Calculated properties

Task: estimate the RPBE ΔSCF on r2SCAN+rVV10 geometries result for a C atom (bonded to 3 H and C; one of 6 alike) of gaseous tris(acetylacetonato)gallium (Ga(acac)3) (free gas-phase molecule) (remark: its lab check passed, but lacked some of these elements).
Answer: C 1s photoelectron peak position on a vacuum-referenced binding-energy scale calibrated with one experimental line 290.36 eV and carbon 1s core-electron binding energy shift (ΔCEBE) from C bonded to 4 H in gaseous CH₄ -0.48 eV

Task: estimate the RPBE//r2SCAN+rVV10 result for the etch step SF6(g) → 5 F (each on 3 Nb) + SF (on 3 Nb) (SF6 breaking its S-F bond) on bare niobium (110) facet (lateral cell area of 1.23 nm²) (remark: not checked against measurements).
Answer: ΔE‡ relative to the adsorbed state 0.13 eV, TS energy relative to separated reactants 0.28 eV, Ea,rev 13.90 eV and highest overall barrier between any state and a later state on the energy profile 0.28 eV

Q: What does PBEsol give for the band of the antisymmetric Si-H stretch of SiH2 bonded to two Si (one mode per cell) at the reacting site after the step Si2H6(g) → Si2H5* + H* (at the two atoms of one dimer (bare Si and bare Si)) on otherwise H-covered Si(001)-2×1 (2.4 nm² cell) (remark: the product may have lower forms)?
A: The avg. bond length (stretching bonds) is 1.502 Å.

Q: What does r2SCAN give for interstitial B at the (114)[1-10] symmetric tilt grain boundary in C11b WSi2 (one solute atom per 0.82 nm²) (remark: not checked against measurements)?
A: The change in Griffith work of interfacial separation per solute atom (Rice-Wang, negative if embrittling), solute kept at the site where cleavage finds it is -0.65 eV, the change in ideal work of separation per area, solute remaining where cleavage leaves it is -0.13 J/m^2 and the EFS^seg (interstitial site in bulk WSi₂, solute unmoved by the cleavage, negative = binding) is -2.89 eV.

Q: What does r2SCAN+SOC + Boltzmann transport with a constant mean free path give for Y3Pd4 (R-3) (r2SCAN structure) (remark: not checked against measurements)?
A: The transverse orbital magnetoresistance Δρ/ρ at Bλ = 100 T nm (averaged over three axes) is 2.8 %, the transverse orbital magnetoresistance Δρ/ρ at Bλ = 1000 T nm (averaged over three axes) is 60 %, the three-axis-averaged longitudinal orbital magnetoresistance at Bλ = 100 T·nm is 1.5 % and the three-axis-averaged longitudinal orbital magnetoresistance at Bλ = 1000 T·nm is 28 %.

Task: estimate the RPBE//rev-vdW-DF2 result for Ru(PF₃)₅* → Ru(PF₃)₄* + PF₃* on Ru(0001) precovered with 2.5 I atoms/nm² (simulation cell of 1.59 nm² in the surface plane) (remark: the layer has a lower arrangement that the search missed; the search may have missed a lower arrangement of the layer; the saddle is mainly another motion than the bond's breaking; a reactant or product has no intact minimum; the clean surface's value is doubtful; further bonds break past the saddle).
Answer: change in transition-state energy from the clean surface, with both energies relative to the gas 0.11 eV

Task: estimate the PBEsol result for the band of the bend of OH bonded to Si (mixed with the Si-O stretch of OH bonded to Si; motion of the slab's own bonds; 4 modes per cell) at the reacting site before the step O-H* + SiMe2(NMe2)2 → O-SiMe2(NMe2)* + HNMe2 on α-cristobalite SiO₂(101) surface with 4.9 single silanol groups per nm² (lateral cell size 1.6 nm²) (remark: such values missed their lab check in r2SCAN+rVV10).
Answer: intensity-weighted mean harmonic frequency 969 cm^-1

Q: What does r2SCAN give for a defect pair of Hf replacing In and Mg replacing Zn (Hf(In)–Mg(Zn)) in monoclinic InGaZnO₄ (P2/m, No. 10) (Ga and Zn arranged in rows, +1 charge state, 6-fold oxygen-coordinated In site, bond lengths 2.17 to 2.23 Å)?
A: The Q_O (Bader, single atom at r = 1.2 Å from the defect centre) is -1.36 e, the Q_O (Bader, single atom at r = 1.4 Å from the defect centre) is -1.38 e, the O Bader charge (mean of 2 atoms, 2.7 Å from defect centre) is -1.31 e, the Q_Zn (Bader, single atom at r = 2.9 Å from the defect centre) is 1.34 e, the Q_Ga (Bader, single atom at r = 2.9 Å from the defect centre) is 1.93 e and the 2-atom average QTAIM charge for the lower-valued of 2 kinds of O site 3.0 Å from the defect centre is -1.37 e.

Q: What does ωB97M-V//PBE0-D3(BJ) give for gaseous MnCp(CO)2(PEt3)?
A: The spin multiplicity 2S+1 of the electronic ground state is 1.

Task: estimate the r2SCAN on r2SCAN+rVV10 geometries result for Ge in place of Al at the 180° domain wall on (10-10) in wurtzite AlN (the zigzag inversion boundary IDB*, charge +1, one defect per 93 Å² of wall) (remark: not checked against measurements; uncorrected for its images' field, which can attract the wall).
Answer: binding energy between defect and domain wall, Eb > 0 for attraction 0.017 eV and abs(ΔE) between the two domains 0.000 eV

Task: estimate the ωB97M-V//r2SCAN+rVV10 result for the reaction PhSH → SPh* + H* (by S-H scission; PhSH = benzenethiol) on amorphous HfO₂ surface with an OH density of 6.7 nm⁻² (lateral cell area: 1.19 nm²) (remark: r2SCAN+rVV10 missed its lab check on barriers; one patch of a glass that a learned potential made).
Answer: ΔE‡ (from the adsorbed state) 0.21 eV and TS energy relative to separated reactants -0.89 eV

Task: estimate the one-shot HSE06 on r2SCAN+rVV10 orbitals and geometries result for a free-standing (110) film of 4 cation layers cut from rutile (P42/mnm) TiO2 (2×1 cell, with 4 HF taken up on each face per 38 Å² cell) (remark: not checked against measurements; some molecules are loosely bound and turn easily; sensitive to the arrangement of H; the k-mesh can miss a band edge).
Answer: average ionization potential of the two surfaces 9.08 eV

Task: estimate the detailed balance with unit sticking on r2SCAN+rVV10//rev-vdW-DF2 result for SiCl₃N(CH₃)₂(ads) on NiSi₂(111) with Si termination (remark: the same calculation in rev-vdW-DF2 missed its lab check on binding energies).
Answer: log10(k_des/s⁻¹) at 200 °C 11.4, log10(k_des/s⁻¹) at 300 °C 12.4 and log10(k_des/s⁻¹) at 400 °C 13.1

Task: estimate the r2SCAN+rVV10 result for the removal of one surface atom as AlH3(g) on initially unpassivated NiAl(110) with hydrogen adsorbed to an areal density of 17.3 atoms/nm² (lateral cell area of 0.92 nm²) (remark: not checked against measurements; an upper bound).
Answer: E_rem, lowest value among the sites found, any ligands sourced from the surface 3.78 eV

Task: estimate the r2SCAN+rVV10 on rescaled rev-vdW-DF2 geometries result for Sn in place of one Ru atom 4.2 Å below the Ru/Si-terminated CsCl-type RuSi(110) surface (remark: the same calculation in rev-vdW-DF2 missed its lab check on pure metals).
Answer: ΔE_sub for host + α-Sn(s) → Sn-substituted host + Ru(s) 5.41 eV

Task: estimate the PBEsol ΔSCF on r2SCAN+rVV10 geometries result for an O atom (bonded to P and 2 In of the surface) of reacted O3 (split into 3 × O (on In and P)) on bare InP(110) (coverage 0.68 per nm²) (remark: its lab check passed, but had no case like this; other products may be lower).
Answer: O 1s core-electron binding energy (CEBE) from the adsorbate-free substrate's vacuum level on a scale anchored to one measured line 535.75 eV